Compound; System; Functional; Remark; Result
CCHCHCO* → CHCHC* + CO* on Pt(111); -; harmonic transition-state theory on r2SCAN+rVV10//rev-vdW-DF2; the same calculation in rev-vdW-DF2 missed its lab check on barriers; "log10 k_fwd (s⁻¹) at 200 °C 6.0; log10 k_fwd (s⁻¹) at 300 °C 7.2; log10 k_fwd (s⁻¹) at 400 °C 8.1; 300 °C reverse rate constant per site at unit coverages, log10(k/s⁻¹) 0.4"
dissociation of Ru(CH3C(CH)C(CH2)CH3)(CO)3* into Ru(CO)3* and CH3C(CH)C(CH2)CH3* on Al/Ru-terminated RuAl(110); -; harmonic transition-state theory on rev-vdW-DF2; "this method missed its lab check on barriers; the barrier may be far too high, as the path may not begin at the reactant's lowest pose"; "log10 k_fwd (s⁻¹) at 200 °C 5.1; log10 k_fwd (s⁻¹) at 300 °C 6.7; log10 k_fwd (s⁻¹) at 400 °C 7.9; 300 °C reverse rate constant per site at unit coverages, log10(k/s⁻¹) 4.1"
dissociation of adsorbed Mo((CH3)3CN)2Cl2 into Mo((CH3)3CN)Cl2* plus (CH3)3CN* on molybdenum ((110) facet) preloaded with 24.0 B per square nanometre; 1.75 nm² cell; harmonic transition-state theory on r2SCAN+rVV10//rev-vdW-DF2; "the same calculation in rev-vdW-DF2 missed its lab check on clean surfaces' barriers; an adsorbed state may be short-lived; the barrier may be far too high, as the path may not begin at the reactant's lowest pose; the search may have missed a lower arrangement of the layer; may be too fast, as any rise to the separated fragments isn't counted"; "log10 k_fwd (s⁻¹) at 200 °C -9.0; log10 k_fwd (s⁻¹) at 300 °C -4.6; log10 k_fwd (s⁻¹) at 400 °C -1.5"
the reaction Ru(cod)(CO)3* → Ru(CO)3* + cod* on Ru(0001) precovered with 7.5 CO per nm²; 1.59 nm² cell, cod: 1,5-cyclooctadiene; harmonic transition-state theory on optB88-vdW//rev-vdW-DF2; "the same calculation in rev-vdW-DF2 missed its lab check on clean surfaces' barriers; a ligand is bound by another atom than usual; only an estimate, as no saddle converged; may be too fast, as any rise to the separated fragments isn't counted"; "log10 k_fwd (s⁻¹) at 200 °C -13.1; log10 k_fwd (s⁻¹) at 300 °C -8.6; log10 k_fwd (s⁻¹) at 400 °C -5.4"
CHCHCCHC* → CHCCHC* + CH* on Ir(100); -; harmonic transition-state theory on r2SCAN+rVV10//rev-vdW-DF2; the same calculation in rev-vdW-DF2 missed its lab check on barriers; "log10 k_fwd (s⁻¹) at 200 °C 0.2; log10 k_fwd (s⁻¹) at 300 °C 2.5; log10 k_fwd (s⁻¹) at 400 °C 4.1; 300 °C reverse rate constant per site at unit coverages, log10(k/s⁻¹) -2.4"
the reaction TaCl5* → TaCl4* + Cl* on Al-terminated Al3Ta(110) precovered with 7.2 Cl per nm²; 1.4 nm² cell; harmonic transition-state theory on rev-vdW-DF2; "this method missed its lab check on clean surfaces' barriers; the surface itself rearranges; the layer rearranges into a lower form than its reference; the barrier may be far too high, as the path may not begin at the reactant's lowest pose; counts from the reactant's rearranged layer; may include a further rebuilding of the surface; DFT didn't follow the whole path; may be too fast, as any rise to the separated fragments isn't counted"; "log10 k_fwd (s⁻¹) at 200 °C -1.2; log10 k_fwd (s⁻¹) at 300 °C 1.1; log10 k_fwd (s⁻¹) at 400 °C 2.7"
SiH4* + Cl* → SiH3* + HCl* step on C54-structured TiSi2(131) with Si/Ti termination, Miller indices referred to axes a < b < c; -; harmonic transition-state theory on rev-vdW-DF2; "this method missed its lab check on barriers; the path's real top is probably higher; probably too high; only an estimate, as no saddle converged; a reactant or product has no intact minimum"; "log10 of the forward rate constant in site⁻¹ s⁻¹ at 200 °C and unit coverages -5.4; log10 of the forward rate constant in site⁻¹ s⁻¹ at 300 °C and unit coverages -1.9; log10 of the forward rate constant in site⁻¹ s⁻¹ at 400 °C and unit coverages 0.6"
SiHCl3* → SiCl3* + H* on F-precovered, Si-terminated tetragonal WSi2(112) (14.5 F/nm²); 1.24 nm² cell; harmonic transition-state theory on rev-vdW-DF2; "this method missed its lab check on clean surfaces' barriers; the surface itself rearranges; the layer rearranges into a lower form than its reference; the layer has a lower arrangement that the search missed; counts from the reactant's rearranged layer; may include a further rebuilding of the surface; the barrier may be too low, as DFT didn't follow the whole path; may be too fast, as any rise to the separated fragments isn't counted"; "log10 k_fwd (s⁻¹) at 200 °C -4.9; log10 k_fwd (s⁻¹) at 300 °C -1.8; log10 k_fwd (s⁻¹) at 400 °C 0.4"
CHCCH* → CHC* + CH* on Rh(100); -; harmonic transition-state theory on RPBE//rev-vdW-DF2; -; "log10 k_fwd (s⁻¹) at 200 °C 3.6; log10 k_fwd (s⁻¹) at 300 °C 5.2; log10 k_fwd (s⁻¹) at 400 °C 6.4; 300 °C reverse rate constant per site at unit coverages, log10(k/s⁻¹) -1.5"
reaction Si2Cl6* → 2 SiCl3* on Ni-terminated δ-Ni2Si(100) (axes b < a < c) precovered with 22.9 Ni per nm²; 1.05 nm² cell; harmonic transition-state theory on rev-vdW-DF2; "this method missed its lab check on clean surfaces' barriers; the path may rise further; only an estimate, as no saddle converged; may be too fast, as any rise to the separated fragments isn't counted; further bonds break past the saddle"; "log10 k_fwd (s⁻¹) at 200 °C 10.0; log10 k_fwd (s⁻¹) at 300 °C 10.4; log10 k_fwd (s⁻¹) at 400 °C 10.7; log10 of the reaction probability per gas-surface collision at 300 °C 0.0"
the reaction CH2CN* → CHCN* + H* on Al/Cu-terminated η2-CuAl(001) (axes b < c < a); -; harmonic transition-state theory on r2SCAN+rVV10//rev-vdW-DF2; the same calculation in rev-vdW-DF2 missed its lab check on barriers; "log10 k_fwd (s⁻¹) at 200 °C 0.0; log10 k_fwd (s⁻¹) at 300 °C 2.3; log10 k_fwd (s⁻¹) at 400 °C 3.9; 300 °C reverse rate constant per site at unit coverages, log10(k/s⁻¹) 5.6"
dissociation of adsorbed HfHNCl into adsorbed HfHCl and N on Hf/N-terminated HfN(100); -; harmonic transition-state theory on optB88-vdW//rev-vdW-DF2; the same calculation in rev-vdW-DF2 missed its lab check on barriers; "log10 k_fwd (s⁻¹) at 200 °C -19.2; log10 k_fwd (s⁻¹) at 300 °C -13.6; log10 k_fwd (s⁻¹) at 400 °C -9.7; 300 °C reverse rate constant per site at unit coverages, log10(k/s⁻¹) 7.8"
SiH2I2* dissociation into SiH2I* and I* on Si-terminated CoSi2(111) with 9.0 preadsorbed Cl atoms per nm²; 1.12 nm² cell; harmonic transition-state theory on rev-vdW-DF2; "this method missed its lab check on clean surfaces' barriers; the surface itself rearranges; may include a further rebuilding of the surface; only an estimate, as no saddle converged"; "log10 k_fwd (s⁻¹) at 200 °C -14.9; log10 k_fwd (s⁻¹) at 300 °C -9.9; log10 k_fwd (s⁻¹) at 400 °C -6.4; log10(s_r) at 300 °C, with s_r the reactive sticking coefficient without blocking by the layer -23.8"
elementary step SiI3OCH3* → SiI2OCH3* + I* on the Si-terminated (210) surface of HfSi (cell with b < c < a); -; harmonic transition-state theory on r2SCAN+rVV10//rev-vdW-DF2; "the same calculation in rev-vdW-DF2 missed its lab check on barriers; an adsorbate has partly split; it probably has a faster way to split"; "log10 k_fwd (s⁻¹) at 200 °C 11.8; log10 k_fwd (s⁻¹) at 300 °C 11.9; log10 k_fwd (s⁻¹) at 400 °C 12.0"
elementary step CH2C(CH2)NCHCHN* + * → CH2C(CH2)N* + CHCHN* on Al-terminated NiAl(100); -; harmonic transition-state theory on RPBE//rev-vdW-DF2; -; "log10 k_fwd (s⁻¹) at 200 °C 0.9; log10 k_fwd (s⁻¹) at 300 °C 3.1; log10 k_fwd (s⁻¹) at 400 °C 4.7; 300 °C reverse rate constant per site at unit coverages, log10(k/s⁻¹) -11.7"
reaction Rh(PF3)* → Rh* + PF3* on Si-terminated MnP-type RhSi(011) (axes b < a < c) precovered with 15.2 Si per nm²; 1.58 nm² cell; harmonic transition-state theory on optB88-vdW//rev-vdW-DF2; "the same calculation in rev-vdW-DF2 missed its lab check on clean surfaces' barriers; the surface itself rearranges; only an estimate, as no saddle converged"; "log10 k_fwd (s⁻¹) at 200 °C -3.2; log10 k_fwd (s⁻¹) at 300 °C -0.3; log10 k_fwd (s⁻¹) at 400 °C 1.7; 300 °C reverse rate constant per site at unit coverages, log10(k/s⁻¹) 10.1"